Computed values

AM05 run on Y4N2Te3 (010) (C2/m, no. 12), 6.1 Å film finished: conduction band minimum below the vacuum level = 3.15 eV
DFT-HSE06 run on BeCN2, (100) film, about 9 Å thick (on the ordered crystal's own axes), with Ge for the outermost C finished: conduction band minimum below the vacuum level = 3.91 eV
HSE12 run on SrSiAs2, (110) thin film, about 10 Å thick (on the ordered crystal's own axes) finished: conduction band minimum below the vacuum level = 2.84 eV
DFT (LDA) run on N2S3Cl2, As_S defect (site 3 of 3) in a sheet, 1 in 15 (remark: doubtful) finished: conduction band minimum below the vacuum level = 4.83 eV
DFT-r2SCAN run on ZnSr2O2I2, S_O defect in a sheet, 1 in 8 finished: conduction band minimum below the vacuum level = 3.46 eV
HISS run on Pb3O4 (100) (Pbam, no. 55), 6.8 Å film finished: conduction band minimum below the vacuum level = 3.99 eV
DFT-PBEsol run on ZnCu2Cl4 (101) (I-42m, no. 121), 4.7 Å film finished: conduction band minimum below the vacuum level = 3.47 eV
r2SCAN+D3(BJ) run on Zn2MgO3 (10-10) (P-3m1, no. 164), 7.8 Å film finished: conduction band minimum below the vacuum level = 4.95 eV
DFT-PBEsol run on LiI (110) (Fm-3m, no. 225), 4.2 Å film finished: conduction band minimum below the vacuum level = 2.13 eV; vs observed: LiI (Fm-3m): electron affinity = 1.4 eV
r2SCAN+D3(BJ) run on Pt3SeS5 (Cm), sheet, 2 layers (remark: doubtful) finished: conduction band minimum below the vacuum level = 4.51 eV
DFT (LDA) run on ZnSrF4 (001) (I41/a, no. 88), 11.6 Å film finished: conduction band minimum below the vacuum level = 3.64 eV
HSE12s run on AcOBr (100) (P4/nmm, no. 129), 10.7 Å film finished: conduction band minimum below the vacuum level = 1.42 eV
SOGGA run on Tl2Se5, (010) thin film, about 12 Å thick, with Te for the outermost Se finished: conduction band minimum below the vacuum level = 4.34 eV
DFT (LDA) run on PbZnF6 (10-10) (R-3, no. 148), 4.6 Å film finished: conduction band minimum below the vacuum level = 8.46 eV
DFT-PBEsol run on ordered In0.2Al0.8As0.6Sb0.4 (010) (Imm2, no. 44), 4.2 Å film finished: conduction band minimum below the vacuum level = 3.85 eV
TASK run on SiN2 (Pa-3), (001) surface, 6.7 Å film finished: conduction band minimum below the vacuum level = 1.19 eV